Computed values

When BiGe3O8 (space group Immm) is calculated with G0W0 from r²SCAN, the G0W0/r2SCAN relative band narrowing at E$_F$ is -12 %, the G0W0 occupied bandwidth (r2SCAN starting point) is 12.76 eV and the G0W0 quasiparticle weight at the Fermi level (r2SCAN starting point) is 0.56.